{"formula": "a Ge vacancy with added 2 H near the interface of pseudomorphic Si0.5Ge0.5 on Si(001)", "case": "3.5 Å into the Si0.5Ge0.5 from interface 1", "xc": "r2SCAN", "remark": "one site in one model; not checked against measurements", "EB (positive = exothermic binding) from 2 atomic H, same charge -1 on both sides of the reaction [eV]": 5.81, "EB (positive = exothermic binding) from 2 atomic H, same charge -2 on both sides of the reaction [eV]": 5.10, "binding energy of 2 H atoms with respect to free atoms, positive for bound, Fermi level at the middle of the Si0.5Ge0.5 band gap [eV]": 5.80, "E_bind (positive = bound) referenced to 2 H atoms in vacuum, EF = EC of Si0.5Ge0.5 [eV]": 5.59}
{"formula": "(V_N + 2H) defect near the interface of Al2O3 with the GaN(0001) substrate", "case": "d = 4.1 Å into GaN, interface 1: Ga-polar GaN(0001)/Al2O3", "xc": "HSE06", "remark": "one site in one model; not checked against measurements", "EB (positive = exothermic binding) from 2 atomic H, same charge +3 on both sides of the reaction [eV]": 5.17, "EB (positive = exothermic binding) from 2 atomic H, same charge +2 on both sides of the reaction [eV]": 3.88, "EB (positive = exothermic binding) from 2 atomic H, same charge +1 on both sides of the reaction [eV]": 4.33, "EB (positive = exothermic binding) from 2 atomic H, same charge 0 on both sides of the reaction [eV]": 4.01, "EB (positive = exothermic binding) from 2 atomic H, same charge -1 on both sides of the reaction [eV]": 3.99, "binding energy w.r.t. 2 gas-phase H atoms (positive when bound), Fermi level at the valence band edge of GaN [eV]": 5.17}
{"formula": "O vacancy with 2 added H atoms near the amorphous HfO2/amorphous Al2O3 interface", "case": "depth in a-Al2O3 = 0.1 Å, relative to interface 1", "xc": "HISS", "remark": "one site in one model; a lower structure may be missing; includes a wider rearrangement of the stack; not checked against measurements", "EB (positive = exothermic binding) from 2 atomic H, same charge +2 on both sides of the reaction [eV]": 4.29}
{"formula": "an O vacancy with added 2 H near the interface of SiO2 on the polar faces of 4H-SiC", "case": "0.7 Å into the amorphous SiO2 from interface 2, the C face, (000-1), of 4H-SiC against SiO2", "xc": "r2SCAN", "remark": "one site in one model; the passivant doesn't stay bonded at the defect; its depth differs with its charge; not checked against measurements", "EB (positive = exothermic binding) from 2 atomic H, same charge +1 on both sides of the reaction [eV]": 4.14}